DFT results

Task: estimate the PET-OMat-S (machine-learned potential) result for C15 HfNi₂ (space group Fd3̄m, No. 227).
Answer: longitudinal speed of sound in a polycrystal 4.725 km/s, transverse speed of sound in a polycrystal 2.418 km/s and elastic Debye temperature 337.0 K

Task: estimate the DFT-r2SCAN result for Ti₄ZnRh (space group P4/nmm, No. 129) (+1.5% uniaxial deformation along [110], cell otherwise fixed).
Answer: density of states within about 0.4 eV of the Fermi level 0.661 states/eV per atom, energy relative to the unstrained cell 1.982 meV/atom and uniaxial stress, positive in tension 3.466 GPa

Task: estimate the DFT-PBEsol result for Sc2Ti2BiSb (space group I4mm).
Answer: elastic constant C33 173.8 GPa, elastic constant C44 45.96 GPa, Poisson's ratio (Hill average) 0.283, longitudinal speed of sound in a polycrystal 4.769 km/s, transverse speed of sound in a polycrystal 2.621 km/s and elastic Debye temperature 316.1 K

Task: estimate the DFT-r2SCAN result for Sc₂InSe (space group R3̄m, No. 166).
Answer: density of states within about 0.2 eV of the Fermi level 0.525 states/eV per atom and mean Fermi velocity 4.078 10⁵ m/s

Task: estimate the MACE-MPA-0 (machine-learned potential) result for Ta₂Nb₃Pd (space group Cmmm, No. 65).
Answer: shear modulus (Hill average) 49.26 GPa, Young's modulus (Hill average) 136.0 GPa, Poisson's ratio (Hill average) 0.380, longitudinal speed of sound in a polycrystal 4.676 km/s, transverse speed of sound in a polycrystal 2.056 km/s and elastic Debye temperature 264.9 K

Task: estimate the sX-LDA result for a nanosheet of Ge₂Bi₂Se₅ (+1% in-plane biaxial strain) (remark: doubtful: the cell may not be fully relaxed).
Answer: theoretical band gap 0.85 eV

Q: What does BEEF-vdW give for Mn₃Pt₇ (space group C2/m, No. 12) (without spin polarization)?
A: The theoretical band gap is 0.00 eV.

Task: estimate the DFT (LDA) result for Ca2SnN2 (space group C2/m).
Answer: density of states within about 0.2 eV of the Fermi level 0.153 states/eV per atom

Q: What does r2SCAN+rVV10 give for SnIn₂Se₄ (space group R3̄m, No. 166) (remark: doubtful: two programs disagree under rev-vdW-DF2)?
A: The lattice constant c is 38.73 Å.

Q: What does DFT-r2SCAN give for Nb₂Al (space group I4/mmm, No. 139) (same cell size and shape as Nb₂In)?
A: The density of states within about 0.2 eV of the Fermi level is 0.927 states/eV per atom, the mean Fermi velocity is 3.200 10⁵ m/s, the shear modulus (Hill average) is 48.74 GPa, the Young's modulus (Hill average) is 124.9 GPa, the elastic constant C11 is 150.4 GPa and the elastic constant C12 is 106.7 GPa.

Experimentally, CuAlSe2 (I-42d) has a band gap of 2.67 eV (direct).
Task: estimate the M06-2X result for CuAlSe₂ (space group P6₃/mmc, No. 194).
Answer: theoretical band gap 4.00 eV

Q: What does PET-OMat-S (machine-learned potential) give for HfRu₆Sn (space group P4/mmm, No. 123)?
A: The formation energy is 0.04 eV per atom.